First-principles data

When gaseous TiCl4(CO)⁻ (doublet, anion of: carbonyltetrachlorotitanium) is calculated with ωB97X-D3(BJ), the integrated spin density on the CO ligand (Hirshfeld partitioning) is 0.02.